Calculations on VMo [Cmmm] with DFT (PBEsol) yield a bulk modulus of 241 GPa.
Calculations on hcp calcium metal [P6_3/mmc] with r2SCAN meta-GGA yield a bulk modulus of 18 GPa. Measurements on Ca (fcc, Fm-3m) find a bulk modulus of 17 GPa.
Calculations on NbNi2Cu [P4/mmm] with DFT (PBEsol) yield a bulk modulus of 200 GPa.
With SevenNet-0 (machine-learned potential), we obtain for TaHfC2 [R3m] a bulk modulus of 269 GPa.
Calculations on Al4PAs3 [I-42m] with r2SCAN meta-GGA yield a bulk modulus of 80 GPa.
With HSE06 hybrid DFT, we obtain for Tl4SbBi3 [P-43m] a bulk modulus of 32 GPa.
With PET-OMat-S (machine-learned potential), we obtain for Ga7As5Sb2 [I-4m2] a bulk modulus of 55 GPa.
Calculations on VWTi2Si4 [Pmm2] with SevenNet-l3i5 (machine-learned potential) yield a bulk modulus of 169 GPa.
Calculations on MnAlSi [I4/mmm] with PET-OMat-S (machine-learned potential) yield a bulk modulus of 127 GPa.
Calculations on AgMn2GaTe4 [I-42m] with SevenNet-l3i5 (machine-learned potential) yield a bulk modulus of 41 GPa.
Calculations on KN3 [P4/mmm] with SevenNet-l3i5+D3(BJ) (machine-learned potential) yield a bulk modulus of 27 GPa. Measurements on KN3 (I4/mcm) find a bulk modulus of 18.6 GPa.
Calculations on In3GaN2As2 [P3m1] with DFT (PBEsol) yield a bulk modulus of 84 GPa.
With DFT (PBEsol), we obtain for rocksalt hafnium(IV) carbide a bulk modulus of 256 GPa. Experiment gives HfC (Fm-3m) a bulk modulus of 241 GPa (298 K).
Calculations on SrLaAg2As2 [P-3m1] with DFT (PBEsol) yield a bulk modulus of 67 GPa.
Calculations on Y4ZnAl [P4/mmm] with PET-OMat-S (machine-learned potential) yield a bulk modulus of 49 GPa.
With PET-OMAD-S (machine-learned potential), we obtain for Cu2HgBrCl2I [P1] a bulk modulus of 20 GPa.